Calculated properties

Compound; Symmetry; Case; Theory; Remark; Result
(100) face of TiN with no adsorbed species; -; one impact of a neutral 15 eV Ar atom, incident along the normal, aimed at a point 0.1 Å from the highest atom, which is N, on a line that passes 0.10 Å from N at the top and 0.10 Å from Ti 2.2 Å below the top, slab at 0 K, depths below the host's highest atom, negative above it; r2SCAN molecular dynamics; one trajectory, not a mean; "distance from the projectile to its nearest atom (at 1.3 fs) 3.59 Å; distance from the projectile to its nearest atom (at 8.9 fs) 2.94 Å; distance from the projectile to its nearest atom (at 16.7 fs) 2.32 Å; distance from the projectile to its nearest atom (at 25.2 fs) 1.87 Å; distance from the projectile to its nearest atom (at 44.6 fs) 1.78 Å; distance from the projectile to its nearest atom (at 47.2 fs) 1.77 Å"
amorphous mixed oxide of indium, gallium and zinc in the atomic proportions 1:4:1; -; "O atom (bonded to 2 Ga and 1 Zn; 3.88 Å from the defect) at an O vacancy (charge 0; the missing O was bonded to 3 Ga; nearest metals Ga at 1.2 Å, Ga at 1.7 Å, Ga at 3.0 Å, Zn at 3.1 Å and Ga at 3.5 Å)"; HSE06 on r2SCAN geometries; "such values missed their lab check; a learned potential made the glass"; quadrupole coupling C_Q of ¹⁷O 5.86 MHz
4H-silicon carbide; -; vacancy-boron pair (v_Si–B_C), on the hexagonal site of Si and the quasi-cubic site of C, net spin 2 μB at charge -1 and 1 μB at charge -2; HISS; "the same atoms are lower as another defect; this method missed its lab check"; "transition level above valence band (-1/-2) 2.76 eV; transition level below conduction band (-1/-2) 0.93 eV"
amorphous mixed oxide of indium, gallium and zinc in the atomic proportions 5:1:6; -; "H atom (neighbours In at 1.92 Å (which has 4 O), In at 2.16 Å (5 O); nearest O at 2.53 and 2.68 Å) at an O vacancy holding one H (charge 0; as H on metal; the missing O was bonded to 1 In, 1 Ga and 1 Zn; nearest metals Zn at 1.7 Å, Ga at 1.8 Å, In at 2.3 Å, Zn at 3.4 Å and Zn at 3.5 Å)"; DFT (r2SCAN); "not checked against measurements; a learned potential made the glass; it may ionize in a larger cell; this form is never the stable one in HSE06"; "isotropic ¹H hyperfine coupling 70.9 MHz; principal ¹H hyperfine value (smallest in size) 68.1 MHz; principal ¹H hyperfine value (middle in size) 69.1 MHz; principal ¹H hyperfine value (largest in size) 75.4 MHz"
monoclinic zirconia; P21/c, no. 14; nitrogen-fluorine pair (N_O–F_O), charge -1, spin 1/2, on the O site with 4 Zr at a mean 2.21 Å and the O site with 3 Zr at a mean 2.09 Å, about C1 symmetry, nucleus: Zr with 7 O at 2.06 to 2.30 Å, 5.7 Å from the atom with the most spin; PBEsol on HSE06 geometries; -; net spin on the atom (in its Voronoi cell) 0.015 electrons
Ge dangling bond bonded to two O atoms and one Ge atom near the interface between GeO2 and Ge(001) in model 2; -; 1.1 Å into the amorphous GeO2 from interface 1, total charge 0, reaction: Ge-H + H2O → Ge-OH + H2; r2SCAN+rVV10 + transition-state theory with a kT/h prefactor; "one path at one site in one model; an end point may not be fully relaxed; not checked against measurements"; "log10 of the zero-point-corrected forward rate per second (at 125 °C) -5.1; log10 of the zero-point-corrected forward rate per second (at 400 °C) 2.5; log10 of the zero-point-corrected reverse rate per second (at 125 °C) -2.2; log10 of the zero-point-corrected reverse rate per second (at 400 °C) 4.2"
wurtzite AlN; P63mc; Ru on Al's site, charge -2, spin 3/2, about C3v symmetry, nucleus: Al with 4 N at 1.82 to 1.91 Å, 3.27 Å from the atom with the most spin, mean of 3 alike; PBEsol on HSE06 geometries; the isotropic part lacks core polarization; "isotropic ²⁷Al hyperfine coupling a 3.24 MHz; axial ²⁷Al hyperfine coupling b (A∥ = a + 2b) 0.41 MHz"
Ni2Si (dinickel silicide); Pnma, no. 62; Co2Si-type structure, axes b < a < c, in shear on (010) along [001], other stresses relaxed; DFT (r2SCAN); -; stiffness of the softest long-wavelength acoustic wave (at 14% shear strain) 11.6 GPa
CaF2(111); -; ligand transfer F* + SiCl4 → Cl* + SiFCl3, which hands Cl to a top Ca atom (originally bonded to 7 F), 1.52 nm² cell; transition-state theory on ωB97M-V//r2SCAN+rVV10; "r2SCAN+rVV10 missed its lab check on barriers; this method's largest rise lies between other states"; "log10 of the rate constant of crossing the barrier in s⁻¹ (from the adsorbed state, 150 °C) 8.1; log10 of the rate constant of crossing the barrier in s⁻¹ (from the adsorbed state, 250 °C) 9.0; log10 of the rate constant of crossing the barrier in s⁻¹ (from the adsorbed state, 350 °C) 9.5"
amorphous In-Zn oxide (In:Zn = 1:1); -; "Zn atom (bonded to 4 O; 3.73 Å from the defect) at an O vacancy (charge +2; the missing O was bonded to 1 In and 2 Zn; nearest metals Zn at 2.1 Å, Zn at 2.1 Å, In at 2.5 Å, In at 3.4 Å and Zn at 3.5 Å)"; DFT (r2SCAN); "such values missed their lab check; a learned potential made the glass"; "quadrupole coupling C_Q of ⁶⁷Zn 16.9 MHz; field-gradient asymmetry η 0.83"
BN; F-43m; C on N's site next to a vacancy of N, charge +1, Cs symmetry, local vibrational mode: the only one, mainly a stretch of B-C; DFT (r2SCAN); may lie within the host's longitudinal optical band; "share of the mode's kinetic energy (on the defect's C) 0.42; share of the mode's kinetic energy (on a B 1.49 Å from the defect's C) 0.37; share of the mode's kinetic energy (on a B 1.55 Å from the defect's C) 0.02; angle of the motion from a ⟨111⟩ direction (for the defect's C) 25 degrees"
aqueous conversion of [La(C4H5O6)(H2O)8]²⁺ (tricapped trigonal prismatic, singlet, ligand bound by 1 carboxyl O, protonated at alcohol O ×2 and carboxyl O) to [La(C4H5O6)(H2O)7]²⁺ (square antiprismatic, singlet, ligand bound by 1 carboxyl O, protonated at alcohol O ×2 and carboxyl O); -; "balanced by liquid water; ligand, in any protonation state: L-tartrate"; ωB97M-V/SMD//B3LYP-D4 with 12 explicit outer waters and a learned potential's vibrations; "not checked against measurements; unsure by about 10 kJ/mol"; standard Gibbs energy change at 25 °C 5.0 kJ/mol
CoH(PF3)4* → Co(PF3)4* + H* on I-precovered Co/Si-terminated CoSi(100) (3.8 I/nm²); -; 1.56 nm² cell; RPBE//rev-vdW-DF2; "the search may have missed a lower arrangement of the layer; the reactant is unbound in this method, so this means little"; activation barrier from the adsorbed reactant 1.39 eV
amorphous InZnO_x (In/Zn = 1/2); -; "O atom (bonded to 2 In and 2 Zn; 3.21 Å from the defect) at interstitial H (charge -1; as H on metal; nearest metals Zn at 1.7 Å, Zn at 1.8 Å, In at 2.9 Å, Zn at 3.0 Å and Zn at 3.2 Å)"; HSE06 on r2SCAN geometries; "such values missed their lab check; a learned potential made the glass; usually not the lowest form at this charge"; quadrupole coupling C_Q of ¹⁷O 1.24 MHz
chlorine-covered germanium (111) surface; -; "reaction BH3(g) + Cl* → BH2* + HCl(g) (exchange with a surface group; the two bonds swap partners) at a surface Ge atom, 1.25 nm² cell"; RPBE//r2SCAN+rVV10; not checked against measurements; "activation barrier (from the adsorbed state) 1.81 eV; transition-state energy (relative to the separated reactants) 2.30 eV; reverse barrier (from the adsorbed products) 2.06 eV; overall barrier (largest rise from any state to a later one, desorption included) 2.30 eV"
Au (gold); Fm-3m, no. 225; vacancy-mediated iridium diffusion, on Au's site, paired with a vacancy of Au; PBEsol on r2SCAN geometries; the same calculation in r2SCAN missed its lab check on differences between solutes; "activation energy of diffusion with equilibrium vacancies 2.37 eV; activation energy of diffusion at a fixed vacancy concentration 1.71 eV"